Compound  Case  Method  Remark  Result
aqueous cleavage of the Si-Si bond of SiH-Si under the dimer of a nine-atom cage cut from Si(100) and capped with H (a cluster model of silicon) by HF  direct reaction in 1 M etchant without forming an adduct, 3 extra explicit solvent waters  ωB97M-V/SMD//B3LYP-D4  this method missed its lab check; no saddle was found, so a constrained structure stands in for it  Gibbs energy of the first transition state relative to the separated reactants (Si-F forms, Si-Si breaks and 2 H transfers, 25 °C) 114.5 kJ/mol
reaction of HCl with GeF3–OSiH3 (model compound for oxidized SiGe) that cleaves the Ge–O linkage in aqueous solution  explicit solvation by 3 extra waters, 1 molar etchant in preassociated form, associative channel  r²SCAN-D4/SMD//B3LYP-D4  this method missed its lab check; no saddle was found, so a constrained structure stands in for it; in ωB97M-V/SMD it lies below a neighboring minimum, so is no barrier from that side  Gibbs energy of the first transition state relative to the separated reactants (Ge-Cl forms, 25 °C) 25.3 kJ/mol
aqueous-phase scission of the germanium–silicon bond in Ge(SiH3)(OH)2-SiH3 (a molecular model for SiGe) by HF  with 3 extra explicit water molecules and 1 M etchant, via an associative route  LC-ωPBE-D3(BJ)/SMD//B3LYP-D4  this method missed its lab check; in ωB97M-V/SMD it lies below a neighboring minimum, so is no barrier from that side  Gibbs energy of the first transition state relative to the separated reactants (Ge-F forms and 2 H transfers, 25 °C) 43.4 kJ/mol; Gibbs energy of the third transition state relative to the separated reactants (2 H transfers, 25 °C) 148.1 kJ/mol
aqueous-phase Si–Br bond cleavage by H2O in a Si(SiH3)3–Br cluster representing silicon after halogen etching  associative pathway in pure water, 3 extra explicit H2O  ωB97M-V/C-PCM//B3LYP-D4  this method missed its lab check; no saddle was found, so a constrained structure stands in for it  Gibbs energy of the first transition state relative to the separated reactants (Si-O forms, 25 °C) 27.6 kJ/mol